Simulation summary

SnSi4Ge4C [Cm] was studied in BLYP (remark: doubtful: it includes the strain energy of another functional's geometry), where its energy of mixing from SnSi8C and SnGe8C in the Cm structure equals 6.693 meV/atom.